Formula & Symmetry & System & Theory & Remark & Result \\
\hline
VNbSb$_{4}$ & #8 & - & HSE & - & calculated E$_{g}$ 0.0 eV \\
Cu$_{3}$Ni & #59 & - & HSE & doubtful: it includes the strain energy of another functional's geometry & E$_{f}$ 0.1 eV/atom \\
CuAuPt$_{2}$(11$\bar{2}$0) & #194 & slab thickness = 6.9 Å & r²SCAN & - & nearest-neighbor distance averaged over all atoms 2.597 Å; film thickness (nucleus to nucleus) 5.728 Å; minimum interatomic distance 2.489 Å \\
Tl$_{2}$CaO$_{4}$ & #63 & substitutional Ge impurity at the Tl site (Ge$_{Tl}$), 1 out of 12 & LDA & doubtful: it includes the strain energy of another functional's geometry & energy of substitution -2.7 eV \\
TaNi & P4/nmm & - & GGA-PBEsol & - & calculated E$_{g}$ 0.0 eV \\
Nb$_{3}$Ta$_{8}$(100) & #12 & slab thickness = 7.7 Å & r²SCAN & - & density of states within about 0.2 eV of the Fermi energy 1.142 states/eV per atom \\
ordered HfSb$_{0.25}$As$_{0.25}$P$_{0.5}$(11$\bar{2}$0) & #187 & slab thickness = 9.3 Å & v2-sregTM & - & E$_{vac}$ − E$_{F}$ 4.1 eV \\
ordered Hg$_{0.4}$Zn$_{0.3}$Cd$_{0.3}$S$_{0.6}$Te$_{0.4}$ & #8 & - & GGA-PBEsol & - & atomic volume 27 Å³/atom \\